DFT results

## 2H-MoSe2 (space group P63/mmc), Bi on Mo's site
r2SCAN+rVV10 with HSE06 band edges results
remark: a charge may not be stable; this method missed its lab check
most positive stable charge state: 1 e
minimum stable charge q_min: -2 e

## gaseous YCl3(NCMe)⁻, doublet, rearranged, anion of: (acetonitrile)trichloroyttrium
ωB97X-D3(BJ) results
smallest Y–Cl separation: 2.526 Å
Y–N distance: 2.320 Å

## In-Ga-Zn oxide (amorphous, 2:3:1 metal atomic ratio), Ga atom (bonded to 5 O at 1.82 to 2.12 Å), no defects, quench #5
r2SCAN with semicore states results
remark: such values missed their lab check; a learned potential made the glass
⁷¹Ga quadrupole coupling constant (C_Q): -15.5 MHz

## polar orthorhombic (Pca21) ZrO2 with Mg on 3.12% of the cation sites and W on 3.12% of the cation sites, stress-free, one quasi-random Zr30MgWO64 cell, uniform polarization reversal with oxygen crossing the cation planes, through Pbcm
DFT (PBEsol) results
remark: the same calculation in r2SCAN+rVV10 missed its lab check; real films switch at far lower fields
homogeneous-switching coercive field from the path's steepest slope, forward: 14.6 MV/cm
intrinsic E_c from the steepest slope of the path (backward): 14.6 MV/cm

## amorphous In-Zn oxide (In:Zn = 5:1), O atom (bonded to 3 In and 1 Zn; 3.93 Å from the defect) at interstitial H (charge -1; as a hydroxyl; nearest metals Zn at 2.5 Å, In at 2.6 Å, In at 2.6 Å, In at 2.7 Å and In at 3.1 Å)
HSE06 on r2SCAN geometries results
remark: such values missed their lab check; a learned potential made the glass; it may ionize in a larger cell; metals trap two of the electrons, and in HSE06 such forms are almost never as stable as charge +1; includes a lasting rearrangement of the glass
¹⁷O C_Q: -2.04 MHz

## baddeleyite-type hafnium dioxide, Nb_Hf–Ba_Hf, charge 0, spin 1/2, about C1 symmetry, nucleus: Hf with 7 O at 2.03 to 2.22 Å, 2.17 Å from the atom with the most spin
hybrid DFT (HSE06) results
remark: this charge is never the stable one
local spin population from Voronoi analysis: -0.007 electrons
site-projected net spin of p character (PAW sphere): -0.001 electrons
atomic d spin population ρ_d (PAW sphere): -0.006 electrons

## interstitial H in a non-crystalline Ga-Sn-Zn mixed oxide (Ga:Sn:Zn = 1:2:4 by moles of metal)
DD-PBE0 results
remark: a learned potential made the glass; not checked against measurements; a larger cell would probably lower r2SCAN's barrier at some sites
standard deviation across sites of the minimum activation energy for a single hop of H from a metal to a hydroxyl, in the -1 charge state: 0.49 eV

## wurtzite aluminium nitride (space group #186), Cl_N defect, charge q = 0, with off-site relaxation of Cl
HSE06 (partly with r2SCAN force constants) + T-matrix results
remark: not checked against measurements; the change in the bonds probably reaches beyond the atoms calculated
lowest phonon scattering resonance frequency (sharp or broad) from phase-shift analysis: 3.1 THz

## monoclinic gallia, Va_O–C_O, at O sites with 3 Ga neighbors (average 1.91 Å) and 4 Ga neighbors (average 2.01 Å), spin moment 1 μB in the -1 charge state and 0 μB in the -2 charge state, with the -2 charge state in a metastable structure
HISS results
remark: one charge is never the lowest (negative U); such barriers missed their lab check, and real ones can be far lower
E_b,n (classical, CC diagram, q = -1 before capture): 0.05 eV
Marcus activation energy for electron capture by the defect in charge state -1: 0.05 eV

## hydroxylated α-cristobalite SiO2(101) (single silanols, 4.9 OH/nm²), band of the O-H stretch of weakly hydrogen-bonded OH bonded to Si (the lower in wavenumber of 2 such; one mode per cell) at the reacting site before the step O-HfCl3* + O → O-HfOCl2* + Cl (earlier: HfCl4 binds at O-H and loses Cl as HCl), 1.6 nm² supercell
r2SCAN+rVV10 results
remark: such values missed their lab check in r2SCAN+rVV10; rough for a hydrogen-bonded group
Morse-estimated fundamental ν_01: 3509 cm⁻¹

## 4H-SiC (space group P63mc), Sc on Si's site next to interstitial C, on the quasi-cubic site of Si, net spin 0 μB at charge +1 and 1 μB at charge 0
DD-r2SCAN results
remark: such barriers missed their lab check, and real ones can be far lower
Marcus activation energy for electron capture by the defect in charge state +1: 0.42 eV
activation barrier for capture of a hole at charge 0, Marcus model: 0.31 eV

## zirconium boride (space group #191), vacancy-assisted Ge migration, Zr-site substitutional–vacancy pair, vacancy also on the Zr site
RPBE on r2SCAN geometries results
remark: not checked against measurements; activation energies built on it missed their lab check
migration barrier within the (001) plane: 4.27 eV
upper bound on the migration barrier for three-dimensional diffusion: 8.02 eV
highest saddle-point energy for solute jumps, relative to the most stable solute–vacancy pair: 4.27 eV